{"formula": "Na2O6TeTi", "sg": "R3", "xc": "r2SCAN meta-GGA", "low-frequency dielectric constant": 10.4}
{"formula": "ordered Mg0.25Cd0.5Hg0.25Te", "sg": "P-42m", "case": "pressurized to 3 GPa", "xc": "SG4", "remark": "without LO-TO splitting", "ω_max(Γ) [cm^-1]": 278}
{"formula": "Hf-Pt-Pd compound HfPtPd2", "sg": "P4/mmm", "xc": "DFT-LDA", "formation enthalpy [eV/atom]": -1.00}
{"formula": "ordered Al0.25In0.75Se", "sg": "Pm-3m", "xc": "SOGGA", "formation enthalpy [eV/atom]": -0.37}
{"formula": "ordered Ta0.75Nb0.25NO", "sg": "Cm", "xc": "HSE06 hybrid DFT", "remark": "doubtful: it includes the strain energy of another functional's geometry", "mixing enthalpy with respect to C2/m TaNO and C2/m NbNO [meV per atom]": 4.766}
{"formula": "Ti-Rh-In compound TiRh2In", "sg": "Fm-3m", "xc": "SG4", "remark": "without LO-TO splitting", "ω_max(Γ) [cm^-1]": 207}
{"formula": "ordered Mg0.75Hg0.25O", "sg": "C2/m", "xc": "GGA-PBEsol", "remark": "doubtful", "low-frequency dielectric constant": 19.8}
{"formula": "ordered PbCdS1.5Te0.5", "sg": "R3m", "xc": "HSE06 hybrid DFT", "calculated bandgap [eV]": 1.20}